1. gaseous Co(CO)(NO)(OH2), name: aqua(carbonyl)(nitrosyl)cobalt: PBE0-D3(BJ)//ωB97X-D3(BJ) (remark: not checked against measurements) vertical ionization energy 6.99 eV, adiabatic IE 6.74 eV, EA_v 0.42 eV, AEA (anion consists of loosely bound fragments) 1.16 eV
2. gaseous SiH2(OEt)2, name: diethoxysilane: ωB97M-V//ωB97X-D3(BJ) (remark: not checked against measurements) vertical ionization energy 10.39 eV, adiabatic IE 9.63 eV
3. gaseous CrS2, name: chromium disulfide: B2GP-PLYP-D3(BJ)//ωB97X-D3(BJ) (remark: not checked against measurements; an electronic state is unsure) vertical ionization energy 8.41 eV, adiabatic IE with rearrangement upon ionization 6.11 eV
4. gaseous PH2(OH), name: hydroxyphosphine: PBE0-D3(BJ)//ωB97X-D3(BJ) (remark: not checked against measurements) vertical ionization energy 9.86 eV, adiabatic IE 9.04 eV
5. gaseous InHBr, name: bromohydridoindium: ωB97M-V//ωB97X-D3(BJ) (remark: not checked against measurements) vertical ionization energy 8.24 eV, adiabatic IE 7.23 eV, EA_v 1.73 eV, adiabatic electron affinity Eea 2.25 eV, first VDE of the corresponding monoanion 2.57 eV
6. gaseous Ru(Me-amd)(CO), name: carbonyl(N,N'-dimethylacetamidinato)ruthenium: B2GP-PLYP-D3(BJ)//ωB97X-D3(BJ) (remark: not checked against measurements) vertical ionization energy 6.89 eV, adiabatic IE 6.57 eV, EA_v 0.67 eV, adiabatic electron affinity Eea 1.16 eV, first VDE of the corresponding monoanion 1.73 eV
7. gaseous Bi(OtBu), name: (tert-butoxo)bismuth: r2SCAN-D4//ωB97X-D3(BJ) (remark: not checked against measurements) vertical ionization energy 7.34 eV, adiabatic IE 7.31 eV, EA_v 0.98 eV, adiabatic electron affinity Eea 1.20 eV, first VDE of the corresponding monoanion 1.19 eV
8. gaseous CoOCl2, name: dichlorooxocobalt: B2GP-PLYP-D3(BJ)//ωB97X-D3(BJ) (remark: not checked against measurements; spin-contaminated) vertical ionization energy 11.67 eV
9. gaseous ZrBr2, name: zirconium dibromide: B2GP-PLYP-D3(BJ)//ωB97X-D3(BJ) (remark: not a one-electron transition, so may not be a spectrum's first strong band) vertical ionization energy 7.43 eV
10. gaseous Mo(CO)5(PF3), name: pentacarbonyl(trifluorophosphine)molybdenum: B2GP-PLYP-D3(BJ)//ωB97X-D3(BJ) (remark: not checked against measurements) vertical ionization energy 8.86 eV, adiabatic IE 8.56 eV, EA_v 0.02 eV, adiabatic electron affinity Eea 0.60 eV, first VDE of the corresponding monoanion 1.77 eV
11. gaseous CrH, name: chromium monohydride: B2GP-PLYP-D3(BJ)//ωB97X-D3(BJ) (remark: not checked against measurements) vertical ionization energy 7.63 eV, adiabatic IE 7.60 eV, EA_v 0.36 eV
12. gaseous RuCpCl(CO), name: carbonylchloro(cyclopentadienyl)ruthenium: ωB97M-V//ωB97X-D3(BJ) (remark: not checked against measurements) vertical ionization energy 8.15 eV, adiabatic IE 7.86 eV, EA_v 1.37 eV, adiabatic electron affinity Eea 1.76 eV, first VDE of the corresponding monoanion 2.05 eV